Calculated properties

When gaseous SeMe(NEt2)⁻ (doublet, in loosely held pieces, anion of: (diethylamido)(methyl)selenium) is calculated with ωB97X-D3(BJ), the minimum Se-C distance is 1.964 Å and the interatomic distance d(Se-N) is 4.242 Å.